Computed values

graphite (C) (space group P63/mmc), +2.4% biaxial strain in the (0001) plane, other dimensions held / optB88-vdW / energy relative to the unstrained cell 36.36 meV/atom / mean in-plane stress, positive in tension 26.33 GPa
InGaN₂ (space group P3m1, No. 156), -1.2% biaxial strain in the (0001) plane / MACE-MPA-0 (machine-learned potential) / energy relative to the unstrained cell 2.940 meV/atom / mean in-plane stress, positive in tension -2.889 GPa